β-Si₃N₄(0001) with 6.0 × 10¹⁴ NH₂/cm² and 6.0 × 10¹⁴ NH/cm², etch step (*N)SnF3 + H2O(g) → *NH + SnF3(OH)(g) (H2O breaking the last Sn-N back bond; once the site has reacted with 2 HF; Sn in place of the reacting Si atom; the site also has a dative bond to *NH; the site also has a dative bond to *NH2), 1.50 nm² supercell by r²SCAN+rVV10 → shift in the out-of-plane dipole per cell relative to the pre-step surface (positive toward vacuum, after reaction and loss of any volatile product) 0.74 e Å
(111)-oriented silicon in which every top surface atom carries one H atom, etch step (*Si)SiI3 + HF(g) + H2O(g) → *SiH + H2O(g) + SiI3F(g) (HF breaking the last Si-Si back bond, with H2O as the proton's relay), 1.15 nm² supercell by r²SCAN+rVV10 → shift in the out-of-plane dipole per cell relative to the pre-step surface (positive toward vacuum, after reaction and loss of any volatile product) 0.14 e Å
(111)-oriented germanium in which every top surface atom carries one H atom, etch step (*Ge)3GeH + HF(g) + H2O(g) → (*Ge)3GeF + H2(g) + H2O(g) (HF replacing H, with H2O as the proton's relay), 1.25 nm² supercell by r²SCAN+rVV10 → outward dipole moment of the cell at the TS relative to the unreacted surface 0.02 e Å, Hirshfeld charge of the reacting Ge in the TS 0.16 e, Hirshfeld charge of the reacting F in the TS -0.23 e, Hirshfeld charge of the reacting O in the TS -0.16 e, shift in the out-of-plane dipole per cell relative to the pre-step surface (positive toward vacuum, after reaction and loss of any volatile product) -0.21 e Å
amorphous SiO2 with 1.4 free OH per nm², etch step (*O)2SiF2 + H2O(g) → (*O)SiF2(OH) + *OH (H2O breaking the Si-O back bond; once the site has reacted with 1 HF), at the Si that starts bonded to F at 1.58, F at 1.58, O at 1.59 and O at 1.60 Å, whose 1.60 Å bond breaks, 1.45 nm² cell by r²SCAN+rVV10 (remark: one patch of a glass that a learned potential made; one site of one small amorphous model; the surface is metastable, as it has a lower form) → Δμz per cell (surface with adsorbed products − initial surface, z pointing out of the surface) 0.07 e Å